First-principles data

With DFT-r2SCAN, we obtain for Ca2Pd2O5 (Pbam) a formation energy of -1.68 eV/atom.
Calculations on Hf3Mn2GaN (Fd-3m) (double counting: fixed, bands: r2scan, kelvin: 600) with r²SCAN+DMFT at 600 K with a fixed double counting yield a magnetic ions' share of the states at the poorer edge of the gap by DMFT, taken as 0 if there is no gap or a wide band sets it of 0.00 %.